DFT results

When MoO2Cl2 adsorbed on a full inhibitor layer of butanethiol (bound by BuSH → C4H9S* + ½ H2; 6.1 per nm²), less one molecule per cell, on clean Co(0001) (surface cell area 1.47 nm²) is calculated with r2SCAN+rVV10, the shortest adsorbate–surface Mo–Co distance (Mo of the adsorbate, Co of the surface) is 2.38 Å, the height of the precursor Mo atom above the topmost heavy atom of the undisturbed layer is -5.0 Å and the net charge of the adsorbed molecule by Bader charge analysis is -1.32 e.